Calculated properties

Crystal	Space group	System	Theory	Remark	Result
Ir_4 on clean TaC(100)	-	adsorbed without reacting with the surface	RPBE	the same calculation in r2SCAN+rVV10 missed its lab check	energy of the heaped or upright form less the flat-lying form 0.16 eV
low-density a-InGaZnO<sub>4</sub> model with ρ = 5.53 g·cm⁻³	-	O atom (bonded to 1 In, 2 Ga and 1 Zn; 2.96 Å from the defect) at interstitial H (charge -1; as a hydroxyl; nearest metals Ga at 2.3 Å, Ga at 2.4 Å, Ga at 3.0 Å, Ga at 3.0 Å and Ga at 3.1 Å)	r²SCAN	such values missed their lab check; a learned potential made the glass; metals trap two of the electrons, and in HSE06 such forms are almost never as stable as charge +1; includes a lasting rearrangement of the glass	¹⁷O quadrupole coupling C_Q (eQV_zz/h) 3.17 MHz; electric field gradient asymmetry parameter 0.51
reaction PbO⁻(g) → Pb(g) + O⁻(g)	-	-	ωB97M-V//ωB97X-D3(BJ)	not checked against measurements; unsure, as CCSD(T) disagrees; an atom's spin-orbit lowering may be too small	energy of dissociation at 0 K 3.21 eV
clean Si0.75Ge0.25(001)-2×1	-	reaction BH3(g) → BH2* + H* (dissociative adsorption) at the two atoms of one dimer (bare Si and bare Si), 2.41 nm² cell	r2SCAN+rVV10	one random arrangement of the alloy	transition-state interatomic distance of the B–Si bond made in the reaction 1.97 angstrom; transition-state interatomic distance of the H–Si bond made in the reaction 1.52 angstrom; d(B–H) at the TS (bond cleaved) 1.96 angstrom; lower bound on the TS imaginary frequency 264 cm-1
SiH2I2 adsorbed on Si-terminated hexagonal MoSi2(10-11)	-	-	detailed balance with unit sticking on optB88-vdW//rev-vdW-DF2	the same calculation in rev-vdW-DF2 missed its lab check on binding energies	desorption rate constant at 200 °C, log10(k/s⁻¹) 9.6; desorption rate constant at 300 °C, log10(k/s⁻¹) 10.7; desorption rate constant at 400 °C, log10(k/s⁻¹) 11.5
unsupported (110) nanosheet comprising 8 cationic layers of c-ZrO<sub>2</sub> (Fm-3m)	-	H<sub>2</sub>O uptake: 3 per 36 Å² per face	r2SCAN+rVV10	not checked against measurements; the film left that phase as it relaxed, and what it became depends on the search	half the slab's total excess 2D stress along the 5.08 Å lattice vector (tensile positive) -1.85 N/m; excess stress per surface transverse to the 5.08 Å cell edge (positive values tensile) -0.96 N/m; per-face excess shear stress magnitude along the 5.08 Å cell vector 0.02 N/m
clean Ru(0001) surface	-	reaction benzotriazole → C6H4N3* + H* (by N-H scission), in-plane cell area 1.01 nm², pressure of the gas 10 Pa	transition-state theory on optB88-vdW//r2SCAN+rVV10	r2SCAN+rVV10 missed its lab check on sticking probabilities; with estimated vibrations	log10 of the net turnover frequency in s⁻¹ at 150 °C, neglecting competing reactions 4.3; log10 of the net turnover frequency in s⁻¹ at 250 °C, neglecting competing reactions 4.3; log10 of the net turnover frequency in s⁻¹ at 350 °C, neglecting competing reactions 4.3; log10 of the net turnover frequency in s⁻¹ at 450 °C, neglecting competing reactions 4.3
InF<sub>3</sub>(s)	R-3c	etch reaction InF3(s) + 2 CH3OH(g) → InF(OCH3)2(g) + 2 HF(g)	ωB97M-V//r2SCAN+rVV10	only r2SCAN+rVV10 has a lab check's verdict	overall energy of reaction per atom etched 4.15 eV
aqueous-phase silicon–oxygen bond scission by HF in silicon oxynitride modeled as the Si(NH<sub>2</sub>)(OH)<sub>2</sub>-OSiH<sub>3</sub> cluster	-	associative attack at 1 molar etchant, with 3 more water molecules included explicitly	PBE0-D3(BJ)/SMD//B3LYP-D4	this method missed its lab check	Gibbs free energy change for forming the third intermediate (adduct) from the isolated reactants at 25 °C 25.7 kJ/mol; G(TS4) − G(separated reactants) for Si-O cleavage at 25 °C 29.3 kJ/mol; ΔG of the product complex vs. separated reactants (25 °C) -27.5 kJ/mol
ion-pair production in the gas phase (e + IrHCl3 → IrHCl2⁺ + Cl⁻ + e)	-	-	PBE0-D3(BJ)//ωB97X-D3(BJ)	not checked against measurements	thermochemical onset at 0 K 8.48 eV
the first intermediate in the aqueous cleavage of the Si-O bond of Si(OSiH3)2F-OSiH3 (a cluster model of SiO2) by water (helped by H2PO4⁻)	-	3 further explicit waters, etchant at 1 mol/L, associative path; at this point: adduct	ωB97M-V/SMD//B3LYP-D4	-	bond order (Wiberg) of the Si–O linkage to the departing fragment 0.66; intrinsic atomic orbital partial charge on the central silicon atom 1.90 e; IAO charge q(O) of the leaving atom -1.00 e
ZnO	-	Sb<sub>Zn</sub> center, charge +1, atom: Zn with 4 O at 1.95 to 2.08 Å, 3.5 Å from the defect	r2SCAN ΔSCF	such values missed their lab check, which had only other elements	Zn 2p XPS chemical shift relative to the defect-free host 0.68 eV; initial-state term of ΔE<sub>B</sub>(Zn 2p) (defective minus perfect crystal) 0.70 eV; final-state contribution to the Zn 2p core-level shift relative to the perfect crystal -0.02 eV
gas-phase reaction Al(CH3CH(CH2)CH3)2I → AlH(CH3CH(CH2)CH3)I + CH3C(CH2)CH3	-	-	PBE0-D3(BJ)	the same calculation in ωB97M-V missed its lab check on main-group barriers; the saddle lies below the separated products	single-step activation enthalpy at 298 K 100.8 kJ/mol; activation entropy of an individual reaction step at 298 K and 1 bar -12 J/(mol K)
Pca21-phase Hf<sub>0.5</sub>Zr<sub>0.5</sub>O<sub>2</sub> doped with 6.25% La and 3.12% Ge (cation-site basis) and containing 1.56% compensating O vacancies (O-site basis)	-	fully relaxed, single Zr<sub>15</sub>Hf<sub>14</sub>La<sub>2</sub>GeO<sub>63</sub> SQS	r²SCAN	-	average low-frequency dielectric constant at constant strain 24.9; low-frequency dielectric constant along [100], the long axis, at constant strain 20.8; clamped static relative permittivity along b 27.1; polar-axis (c) static dielectric constant, strain-clamped 26.7
dissociative attachment process e + FeCl<sub>3</sub> → Cl⁻ + FeCl<sub>2</sub> in the gas phase	-	-	B2GP-PLYP-D3(BJ)//ωB97X-D3(BJ)	not checked against measurements	thermochemical onset at 0 K -1.35 eV
gaseous SbH2(OEt)	-	name: ethoxodihydridoantimony	ωB97M-V//ωB97X-D3(BJ)	-	Sb 5p contribution to the hole orbital after ionisation without geometry relaxation 59 %; Sb 5s contribution to the hole orbital after ionisation without geometry relaxation 17 %; H 1s contribution to the hole orbital after ionisation without geometry relaxation 15 %; r<sub>rms</sub> of the orbital vacated on vertical ionisation 1.8 angstrom